First-principles data

Task: estimate the PBEsol result for CaZnO2(10-10) surface in P3_121, trigonal (15.7 Å film).
Answer: CBM depth below vacuum 2.5 eV

Q: What does r²SCAN give for Ag2SiSe3(010) surface in P2_1/c, monoclinic (6.9 Å film)?
A: The CBM depth below vacuum is 3.8 eV.

Task: estimate the BEEF-vdW result for the (001) face of rubidium perrhenate (RbReO4) in I4_1/a, tetragonal (6.5 Å film).
Answer: CBM depth below vacuum 3.3 eV

Q: What does r²SCAN give for In2Al2P3As(11-20) surface in P3m1, trigonal (4.0 Å film)?
A: The CBM depth below vacuum is 3.6 eV.

Task: estimate the r²SCAN result for Cu2ZnO3(100) surface in Pmmn, orthorhombic (3.9 Å film).
Answer: CBM depth below vacuum 5.3 eV

Q: What does r²SCAN give for LiAuS2(100) surface in C2/m, monoclinic (13.4 Å film)?
A: The CBM depth below vacuum is 5.5 eV.

Q: What does LDA give for the (010) face of strontium zirconium selenide (SrZrSe3) in Pnma, orthorhombic (7.9 Å film)?
A: The CBM depth below vacuum is 4.2 eV.

Q: What does PBEsol give for the (010) surface of Ca2CdBi2 in Cmc21 (17.5 Å film)?
A: The CBM depth below vacuum is 2.9 eV.

Task: estimate the HSE06 result for the (001) surface of ScWN3 in P21/m (7.5 Å film).
Answer: CBM depth below vacuum 2.9 eV

Task: estimate the r²SCAN result for the (100) surface of Ga3Al2P3Sb2 in Imm2 (8.1 Å film).
Answer: CBM depth below vacuum 4.1 eV

Q: What does PBEsol give for the (100) surface of Cd2SeTe in P4/nmm (4.2 Å film)?
A: The CBM depth below vacuum is 4.1 eV.

Task: estimate the r2SCAN+rVV10 result for the Se_S defect in a sheet of zirconium disulphide (ZrS2) (5.56% Se).
Answer: CBM depth below vacuum 5.3 eV

Q: What does HSEsol give for a sheet of InSiTe3?
A: The CBM depth below vacuum is 4.3 eV.

Task: estimate the HSE06 result for a (11-20) film of MgSn2As2 (about 8 Å thick (on the ordered crystal's own axes), with Pb for the outermost Sn).
Answer: CBM depth below vacuum 4.3 eV

Task: estimate the r2SCAN+SOC result for BaMgS2(100) surface in Pnma, orthorhombic (7.1 Å film).
Answer: CBM depth below vacuum 3.3 eV

Q: What does HLE16 give for CdSnAsSb(010) surface in Cc, monoclinic (9.0 Å film)?
A: The CBM depth below vacuum is 5.0 eV.

Task: estimate the LDA result for the (010) face of cobalt phosphosulphide (CoPS) in P2_1/c, monoclinic (5.3 Å film).
Answer: CBM depth below vacuum 4.9 eV

Q: What does PBEsol give for V2SnO6(11-20) surface in P-31m, trigonal (4.9 Å film)?
A: The CBM depth below vacuum is 5.3 eV.

Q: What does PBEsol give for Rb2TiBr4I2(110) surface in C2/m, monoclinic (12.4 Å film)?
A: The CBM depth below vacuum is 4.6 eV.

Q: What does LDA give for O substituting for S in a sheet of SnS2 (1 in 24)?
A: The CBM depth below vacuum is 5.5 eV.

Q: What does PBEsol give for HgZnSe2(100) surface in Pna2_1, orthorhombic (10.7 Å film)?
A: The CBM depth below vacuum is 4.6 eV.

Task: estimate the r2SCAN+SOC result for Ba2HgPSb(100) surface in P2_1/m, monoclinic (7.6 Å film).
Answer: CBM depth below vacuum 2.4 eV

Q: What does HISS give for BaSr3S4(110) surface in P4/mmm, tetragonal (15.2 Å film)?
A: The CBM depth below vacuum is 1.6 eV.

Task: estimate the EV93 result for the (110) face of thorium disulphide (ThS2) in Fm-3m, cubic (11.7 Å film).
Answer: CBM depth below vacuum 2.3 eV

Task: estimate the PBEsol result for the (10-10) surface of Cs2ThI6 in P-3m1 (14.5 Å film).
Answer: CBM depth below vacuum 2.5 eV

Task: estimate the r²SCAN result for the (101) face of thorium nitride chloride (ThNCl) in P4/nmm, tetragonal (10.5 Å film).
Answer: CBM depth below vacuum 1.8 eV

Q: What does LDA give for a sheet of Hf5S8Se2 in C2/m, monoclinic (1 layer)?
A: The CBM depth below vacuum is 5.3 eV.

Task: estimate the PBEsol result for Cu2ZrSSeTe(001) surface in C2/m, monoclinic (7.0 Å film).
Answer: CBM depth below vacuum 4.0 eV

Q: What does rVV10 give for a sheet of alpha-zirconium(II) iodide in P2_1/m, monoclinic (1 layer)?
A: The CBM depth below vacuum is 3.9 eV.

Q: What does TPSS give for the (11-20) surface of Li2SrSe2 in P-3m1 (6.4 Å film)?
A: The CBM depth below vacuum is 2.1 eV.

Q: What does HISS give for WVO4(100) surface in P-42_1m, tetragonal (9.4 Å film) (remark: doubtful)?
A: The CBM depth below vacuum is 4.7 eV.

Task: estimate the optPBE-vdW result for the (010) surface of La3NPBi in P21/m (8.6 Å film).
Answer: CBM depth below vacuum 2.7 eV